| crystal | symmetry | method | real part of the dielectric function at 633 nm | imaginary part of the dielectric function at 633 nm |
|---|---|---|---|---|
| Sc<sub>2</sub>Ru<sub>5</sub>GaSi<sub>2</sub> | #127 | r2SCAN | 11 | 15 |
| ZrNbC2 | P4/mmm | r2SCAN | 5.3 | 7.5 |
| Heusler Ni<sub>2</sub>ZrIn | #225 | r2SCAN | 0.86 | 15 |
| Mg<sub>2</sub>Nb<sub>2</sub>Ir<sub>3</sub> | #166 | r2SCAN | 9.7 | 22 |
| Co<sub>2</sub>MoSi | #123 | r2SCAN | 14 | 24 |
| TlAg<sub>2</sub>TeBr<sub>8</sub> | #10 | r²SCAN+rVV10 | 8.7 | 4.0 |
| MgHf5Rh6 | Immm | r2SCAN | -1.4 | 11 |
| Ba<sub>2</sub>AgZnSn<sub>2</sub> | #187 | r2SCAN | -2.7 | 15 |
| BaRhIn<sub>3</sub>Sn | #51 | r2SCAN | -3.0 | 25 |
| La<sub>3</sub>SeS<sub>2</sub> | #71 | r²SCAN+rVV10 | -2.7 | 2.1 |
| Ag<sub>8</sub>Ga<sub>2</sub>Al<sub>3</sub> | #12 | r2SCAN | -11 | 26 |
| HfRhGe | P-62m | r2SCAN | 8.4 | 18 |